{"compound": "clean (010)-oriented NiSi surface (Pnma convention, b shorter than a and c)", "system": "surface Ni atom (bonded to 4 Si, and to 2 C of the adsorbate; 0.1 Å above the adsorbate-free surface's top heavy atom) beside intact adsorbed RuCp2, areal coverage of 0.89 per square nanometer", "method": "r2SCAN ΔSCF on r2SCAN+rVV10 geometries", "remark": "its lab check passed, but had no case like this; the thin slab distorts; the surface is metastable, as it has a lower form; partly dissociated, with a bond stretched by over 18%; its calibration, in a metal, may not carry over", "Ni 2p3/2 binding energy (referenced to the Fermi level, calibrated to one measured line) [eV]": 853.00}
{"compound": "amorphous gallium zinc oxide with an atomic Ga:Zn ratio of 1:2", "system": "O atom (neighbours Zn at 1.95 Å (which has 4 O), Zn at 1.98 Å (4 O), Zn at 2.01 Å (4 O), Zn at 2.02 Å (3 O); 3.26 Å from the defect) at an O vacancy (charge 0; the missing O was bonded to 4 Zn; nearest metals Zn at 1.5 Å, Zn at 1.6 Å, Zn at 1.9 Å, Zn at 2.2 Å and Zn at 3.1 Å), 1 eV broadening, energies calibrated against the measured ZnO peak", "method": "LAK with a full core hole on r2SCAN geometries", "remark": "such values missed their lab check; a learned potential made the glass", "leading-edge position of the O K-edge XAS at σ_abs = 0.25 Mb [eV]": 531.79, "O K-edge XAS centroid (528–548 eV) [eV]": 538.36, "position of the 1st of 2 absorption peaks at the O K edge [eV]": 534.9, "energy position of oxygen K-edge XANES peak 2 of 2 [eV]": 542.7}